DFT results

Compound, Symmetry, Theory, Result
Hf8O37SZr12, P1, r2SCANh, theoretical direct gap Eg^dir 1.85 eV; theoretical density 7.50 g/cc; formation energy with respect to competing phases 92 meV/atom
B3GdN6Sr3, R-3m, HSE06 hybrid DFT, theoretical direct gap Eg^dir 3.61 eV; theoretical SOC-corrected band gap 3.29 eV
B2BaGeO6, R-3c, HSE06 hybrid DFT, theoretical direct gap Eg^dir 6.42 eV
MnTiO4, Cmmm, r2SCANh, theoretical direct gap Eg^dir 1.59 eV; theoretical density 4.75 g/cc; formation energy with respect to competing phases 19 meV/atom